- PbRhH2F8 (#12): r2SCAN+rVV10 DOS effective mass md* of the conduction band 11 mₑ, conduction band effective density of states Nc at room temperature 9.4e+20 cm^-3, energy of the next same-spin conduction band above the lowest conduction band 2.00 eV, hole effective mass mh* 2.4 mₑ, density of states effective mass of holes 4.7 mₑ, effective density of states in the valence band at room temperature 2.5e+20 cm^-3
- Pd2P (#225): DFT-r2SCAN R at λ = 450 nm 28 %, R at λ = 550 nm 47 %, R at λ = 633 nm 61 %, R at λ = 650 nm 63 %
- Cs2CuScI6 (#225): DFT-HSE06 theoretical band-gap energy 2.81 eV
- FrVCl3 (#194): r2SCAN+U+rVV10 net spin moment 0.00 Bohr magnetons per atom
- Fr5HI4 (I4): r2SCAN+rVV10 Bader volume averaged over Fr sites 48.2 Å^3, Bader volume averaged over H sites 26.1 Å^3, Bader volume averaged over I sites 62.8 Å^3
- Fe5Si2B (#140): DFT-r2SCAN 3d-projected electron count per Fe site in the occupied bands 6.9, normalized first moment of the occupied Fe 3d projected density of states about EF -2.74 eV, 3p-projected electron count per Si site in the occupied bands 3.1, normalized first moment of the occupied Si 3p projected density of states about EF -4.66 eV, 2p-projected electron count per B site in the occupied bands 2.7, normalized first moment of the occupied B 2p projected density of states about EF -4.66 eV
- K3AcPu2O9 (#156): DFT-r2SCAN total spin magnetic moment with spin-orbit coupling 1.87 μB per formula unit
- Hf4PS5 (#12): DFT-r2SCAN R at λ = 450 nm 32 %, R at λ = 550 nm 35 %, R at λ = 633 nm 39 %, R at λ = 650 nm 39 %
- Sr2NiHfO6 (#225): r2SCAN+U shifted to the HSE06 gap direct-transition absorption coefficient α(589 nm) 0.00 per μm, theoretical maximum power conversion efficiency of a 0.5 μm thick solar cell from direct absorption 7.2 %
- Mg6Ni2In (#71): DFT-r2SCAN 3d-projected electron count per Ni site in the occupied bands 9.1, normalized first moment of the occupied Ni 3d projected density of states about EF -1.65 eV, 5s-projected electron count per In site in the occupied bands 1.6, normalized first moment of the occupied In 5s projected density of states about EF -6.01 eV, 5p-projected electron count per In site in the occupied bands 3.7, normalized first moment of the occupied In 5p projected density of states about EF -2.68 eV
- C30H30HgN4 (#2): r2SCAN+rVV10 2p-projected electron count per C site in the occupied bands 2.9, centre of gravity of the occupied C 2p states with respect to the top of the valence band -5.62 eV
- CaGaSi (#187): DFT-r2SCAN mean atomic volume 21.4 Å^3/atom
- Sc4Ga2O (P21/m): DFT-r2SCAN R at λ = 450 nm 42 %, R at λ = 550 nm 49 %, R at λ = 633 nm 55 %, R at λ = 650 nm 56 %
- Li3Co3(PO4)4 (#1): DFT-HSE06 theoretical direct gap Eg^dir 2.50 eV
- YZr2Zn (#71): DFT-r2SCAN CIE L* 79, a* value 1, yellowness (b*) -1, chroma in the CIE L*a*b* colour space 2
- Sr2NiZn7 (#115): DFT-r2SCAN R at λ = 450 nm 63 %, R at λ = 550 nm 67 %, R at λ = 633 nm 71 %, R at λ = 650 nm 71 %